{"formula": "TeCrO₆", "sg": "Pm, monoclinic", "xc": "PET-OMAD-S+D3(BJ) (machine-learned potential)", "volume [Å³/atom]": 14.4}
{"formula": "hafnium zirconium chromium nitride (HfZrCr₃N₅)", "sg": "Imm2, orthorhombic", "case": "in the HfZrTi₃N₅ lattice", "xc": "rSCAN", "magnetic moment [μB/atom]": 0.86}
{"formula": "cesium gallium vanadium oxide (CsGaVO₄)", "sg": "Imm2, orthorhombic", "xc": "r2SCAN", "magnetic moment [μB/atom]": 0.00}
{"formula": "Si2GeO6", "sg": "C2", "case": "-0.8% biaxial strain in the (010) plane", "xc": "PBE", "calculated band gap [eV]": 4.59}
{"formula": "titanium niobium tantalum carbide (Ti₂NbTa₂C₅)", "sg": "C2/m, monoclinic", "case": "+2.25% isotropic strain within the (100) plane", "xc": "SevenNet-0 (machine-learned potential)", "volume [Å³/atom]": 11.1}
{"formula": "YGaAl2N4", "sg": "Pm", "xc": "PBEsol", "bulk modulus [GPa]": 164}
{"formula": "ordered Ba₀.₅Sr₀.₅TiO₃", "sg": "P4/mmm, tetragonal", "xc": "RPBE", "electron effective mass [m_e]": 0.61}
{"formula": "MgSiAs₂ (magnesium silicon arsenide)", "sg": "Pna2₁, orthorhombic", "xc": "PBEsol", "formation energy [eV/atom]": -0.28}